## IGZO [P2/m], N dopant on an O site neighboring an Al dopant on a Ga site, Ga and Zn ordered in rows, charge +2, C1 but nearly Cs symmetry
RPBE at r2SCAN's lattice results
remark: the defect has a further local mode, which wasn't calculated
bond length N-O (at the defect): 1.408 Å
mean distance from Al to 3 O neighbours (for the defect's Al): 1.778 Å